DFT results

Crystal; Symmetry; Case; Functional; Density of states within about 0.2 eV of the Fermi level [states/eV per atom]
CdGa2Te4; R-3m; in the unit cell of MgGa2Te4; rVV10; 0.263
AgCu; P4/nmm; in the unit cell of RhCu; DFT-HSE06; 0.201